When gaseous Fe(C5Me5)2 is calculated with PBE0-D3(BJ), the Fe-L bond length (L bound through C) is 2.040 Å, the IAO atomic charge at the Fe centre is 0.75 e and the atoms-in-molecules (AIM) charge of the central Fe atom is 0.75 e.
When substitutional fluorine on the oxygen site in cubic perovskite SrTiO<sub>3</sub> is calculated with r²SCAN with HSE06 band edges + a hydrogenic model with r²SCAN's band mass (remark: the host's gap is unsure; this method missed its lab check), the (0/1+) charge transition level above the VBM is 3.33 eV and the (0/1+) charge transition level below the CBM is 0.00 eV.
We ran rev-vdW-DF2 on an ordered monolayer of the alkene C8H8 (Si-H* + R-CH=CH2 → Si-CH2CH2R*, R = phenyl) on Si(111) surface whose outermost atoms are each bonded to one terminal H (Γ = 3.13 molecules nm⁻², 2/cell) (remark: this kind of calculation missed its lab check; such changes were mostly too negative) and found that its coating-induced vacuum level shift without band bending is -0.42 eV.
When a Br atom (bonded to 2 Ru and Al of the surface) of reacted HBr (split into Br (on Al and Ru) and H (on Ru)) on bare, unpassivated (110) RuAl (at a coverage of 1.00/nm²) is calculated with r²SCAN ΔSCF on r²SCAN+rVV10 geometries (remark: its lab check passed, but had no case like this; other products may be lower), the E<sub>B</sub>(Br 3d5/2) (E<sub>F</sub> = 0, calibrated to one experimental line) is 69.06 eV.
When outward oxygen transport at the (111)-oriented iridium surface (O coverage 5.2 atoms/nm² (3 per cell), most weakly bound atom moving from its most stable subsurface site (depth ≤ 2.15 Å) to its most stable surface site, the rest staying adsorbed) is calculated with r²SCAN+rVV10 on rescaled rev-vdW-DF2 geometries (remark: not checked against measurements), the E<sub>a</sub> (overall, without ZPE) is 0.36 eV.
When Si at the [1-10] Σ11 (332) symmetric tilt grain boundary in bcc Mo (0.93 nm² per solute atom) is calculated with RPBE (remark: the same calculation in r2SCAN missed its lab check), the E<sub>seg</sub> at the most favorable segregation site, relative to a substitutional site in bulk Mo (negative if bound) is -0.57 eV.
We ran HSE06 ΔSCF on r²SCAN+rVV10 geometries on a surface O atom (bonded to H and Si, and to Al of the adsorbate; 0.1 Å above the adsorbate-free surface's top heavy atom) beside intact adsorbed AlMe2(OiPr) on hydroxylated α-cristobalite SiO<sub>2</sub>(101) (single silanols, 4.9 OH/nm²) (at a coverage of 0.61/nm²) (remark: its lab check passed, but had no case like this) and found that its oxygen 1s ionisation energy referred to the adsorbate-free surface's vacuum level after calibration against a single measured line is 539.91 eV and its O 1s BE shift from the substrate signal is 1.96 eV.
When the gas-phase reaction GaH2(NiPr2) → GaH3 + iPrN=CMe2 is calculated with transition-state theory on PBE0-D3(BJ) (remark: not checked against measurements), the log10 of the HPL rate constant k∞ in s⁻¹ at 200 °C is -1.2, the log10 of the HPL rate constant k∞ in s⁻¹ at 300 °C is 1.4 and the log10 of the HPL rate constant k∞ in s⁻¹ at 400 °C is 3.2.
When the gas-phase dissociation SiH2Br → SiHBr + H is calculated with PBE0-D3(BJ)//ωB97X-D3(BJ) (remark: not checked against measurements), the bond cleavage energy at 0 K is 2.57 eV.
When YRhB<sub>4</sub> (Pbam) (geometry optimized at the r²SCAN level, axis convention c < a < b) is calculated with LAK, the ballistic-limit conductance per cross-sectional area, current crossing the (111) plane is 0.259 ×10¹⁵ S/m².
When a Ga atom (neighbours O at 1.83, 1.93 and 1.94 Å; nearest metal Ga at 2.95 Å; 1.74 Å from the defect) with the most spin in its sphere at an O vacancy (charge +1; the missing O was bonded to 3 Ga; nearest metals Ga at 1.7 Å, Ga at 1.9 Å, Ga at 2.6 Å, Ga at 3.4 Å and Zn at 3.4 Å) in amorphous In-Ga-Zn oxide (In:Ga:Zn = 1:2:1) is calculated with HSE06 on r²SCAN geometries (remark: a learned potential made the glass; this form is never the stable one in HSE06), the integrated s spin density within the atom's PAW sphere is 0.064 electrons, the α minus β p-electron population in the atom's PAW sphere is 0.080 electrons and the d component of the site-projected spin magnetisation (PAW sphere) is 0.013 electrons.
We ran PBEsol on r²SCAN geometries on substitutional hafnium on the aluminum site in CuAl<sub>2</sub> (I4/mcm) (chemical-potential range limited by precipitation of the pure elements or by vacancies forming spontaneously, without other compounds as competing phases) (remark: not checked against measurements) and found that its solution energy of Hf under Cu-rich conditions, relative to bulk Hf is -0.55 eV and its solution energy of Hf under Al-rich conditions, relative to bulk Hf is -0.29 eV.
When a Ge atom (bonded to 1 H at 1.52 Å and 3 Ge at 2.41 to 2.44 Å; 0.9 Å into the Ge from the interface) in a stack of nitrided GeO2 on Ge(001) is calculated with HSE06 ΔSCF (remark: atoms' shifts narrowly missed their lab check; one small model of the interface), the E<sub>B</sub> − ⟨E<sub>B</sub>⟩ for Ge 2p (average taken inside the Ge layer) is -0.05 eV.
When gaseous SiPhF2 (name: difluoro(phenyl)silicon) is calculated with ωB97X-D3(BJ), the r(Si-C) (center to ligand) is 1.855 Å, the r(Si-F) (center to ligand) is 1.602 Å, the C–Si–F valence angle is 109 degrees and the F-Si-F bond angle is 107 degrees.
We ran r²SCAN+rVV10//rev-vdW-DF2 on the decomposition of surface-bound SiIOH to surface-bound OH and SiI on silicon-terminated tetragonal WSi<sub>2</sub>(112) (remark: the same calculation in rev-vdW-DF2 missed its lab check) and found that its forward activation barrier from the adsorbed reactant is 0.46 eV.
We ran r²SCAN+rVV10 on polar orthorhombic (Pca21) ZrO2 with S on 6.25% of the anion sites (Zr<sub>32</sub>O<sub>60</sub>S<sub>4</sub> periodic cell, no epitaxial constraint, relaxed lattice) (remark: not checked against measurements) and found that its a-axis lattice constant is 5.324 Å, its unit-cell parameter b is 5.143 Å and its c lattice parameter is 5.103 Å.